First-principles data

formula & space group & system & functional & volume [A^3/atom] \\
\hline
orthorhombic ordered LiGa0.5Al0.5O2 & Pmn21 & - & PBEsol & 10.3 \\
triclinic BaO5SrY2 & P-1 & (001) biaxial strain, ε = +1.5% & r2SCAN & 17.0 \\
trigonal Hg5Pb3Te8 & P3m1 & - & PET-OMAD-S (machine-learned potential) & 38.5 \\
BaBiF6 & R-3m & at 4 GPa & r2SCAN & 15.3 \\